Computed values

[ωB97X-D3(BJ)] gaseous SbO2Cl⁻, doublet, anion of: chlorodioxoantimony: Sb partial atomic charge (Hirshfeld) = 0.38 e, Hirshfeld partial charge on each oxygen atom = -0.52 e, Cl partial atomic charge (Hirshfeld) = -0.35 e, unpaired spin population on antimony from Hirshfeld analysis = 0.31, unpaired spin population on each oxygen from Hirshfeld analysis = 0.31, unpaired spin population on chlorine from Hirshfeld analysis = 0.07
[scalar-relativistic Hartree-Fock] an isolated pair of neutral F and Na atoms, lowest electronic state found, classical scattering by the repulsive part of the potential, by centre-of-mass energy (remark: not checked against measurements): σ_MT(E = 100 eV) = 1.92 Å², σ_MT(E = 300 eV) = 0.935 Å², σ_MT(E = 1000 eV) = 0.408 Å², σ_MT(E = 3000 eV) = 0.157 Å²
[PBEsol ΔSCF on r2SCAN+rVV10 geometries] bare alpha-Al2O3 (0001), surface Al atom (bonded to 3 O, and to C of the adsorbate; 0.4 Å above the adsorbate-free surface's top heavy atom; one of 2 alike) beside intact adsorbed AlMe2(OiPr), coverage 0.73 per nm² (remark: its lab check passed, but had no case like this; its calibration, in a metal, may not carry over; at best metastable, as a reacted form is lower): BE(Al 2p3/2) relative to E_vac of the surface prior to adsorption (single-line experimental calibration) = 78.73 eV
[r2SCAN on HSE06 geometries] α-quartz SiO2, pair made of germanium substituting for silicon and boron substituting for silicon, charge +1, spin 1, about C1 symmetry, nucleus: O with 1 B at 1.46 Å and 1 Si at 1.69 Å, with the most spin (remark: HSE06, which gave the structure, may spread the hole too far; in a test radical the isotropic part was over 25% off the all-electron value): ¹⁷O isotropic hyperfine coupling constant = -29.6 MHz, electron–nuclear dipolar coupling constant T for ¹⁷O (A∥ = A_iso + 2T) = -38.8 MHz
[PBEsol (partly with r2SCAN force constants) + T-matrix and Boltzmann transport] beta-Si3N4, sulfur substituting for nitrogen, 2c (on the threefold axis) N site, charge +1, no free-carrier scattering, 1e20 defects/cm³, averaged over directions (remark: the same calculation in r2SCAN missed its lab check on dopants that give free carriers; the defect's scattering is probably a little low; this method makes the pure crystal's conductivity far too high): lattice thermal conductivity at 300 K with defect scattering from force-constant changes only = 115 W/(m·K)
[r2SCAN ΔSCF on r2SCAN+rVV10 geometries] clean TiN(100), C atom (bonded to H and 2 C; one of 3 alike) of intact adsorbed (benzene)(1,3-cyclohexadiene)ruthenium, coverage 0.86 per nm² (remark: not checked against measurements; partly dissociated, with a bond stretched by over 18%): core-level C 1s binding-energy shift (relative to C bonded to H, 2 C and Ru in gaseous Ru(C6H6)(chd), 1.42, 1.42 and 2.21 Å from its heavy neighbours, after adding the adsorbate-free surface's work function) = -3.22 eV, initial-state part of the C 1s shift (relative to C bonded to H, 2 C and Ru in gaseous Ru(C6H6)(chd), 1.42, 1.42 and 2.21 Å from its heavy neighbours, after adding the adsorbate-free surface's work function) = -0.53 eV, final-state (screening) part of the C 1s shift (relative to C bonded to H, 2 C and Ru in gaseous Ru(C6H6)(chd), 1.42, 1.42 and 2.21 Å from its heavy neighbours, after adding the adsorbate-free surface's work function) = -2.69 eV
[PBEsol on rescaled r2SCAN geometries] AlIr (Pm-3m), unsupported (100) film with a thickness of 1.95 nm, made, 13 atomic layers, both faces Al-terminated (remark: this method missed its lab check on elements' work functions; the relaxation wasn't fully converged): electron work function = 4.33 eV
[binary-encounter-Bethe (BEB) theory on Hartree-Fock orbitals with an ωB97M-V threshold] gaseous AsH3, name: arsine (remark: not checked against measurements): peak electron-impact TICS = 5.26 Å², position of the maximum in the electron ionisation cross-section = 58 eV